Simulation summary

Calculations on an interstitial B atom (B_{i}) in monoclinic AuGe2Sr2 (space group C2/m, No. 12) with r2SCAN yield a volume that one added B atom takes up of 24.8 Å³ and a change of the cell's net moment with one B atom added of 0.00 μB.

Calculations on cubic Cd8SSe7 (space group F-43m, No. 216) with r2SCAN yield a density of 5.42 g/cm³, an energy above competing phases of 3 meV/atom and a cohesive energy of 2.59 eV/atom.

Calculations on monoclinic Ag2GeHgS3Se (space group Cm, No. 8) with r2SCAN yield an energy of the cheapest swap of two unlike atoms of 0.12 eV.

Calculations on orthorhombic N3TaTh (space group Pnma, No. 62) with HSE06 yield an energy of the cheapest swap of two unlike atoms of 0.15 eV.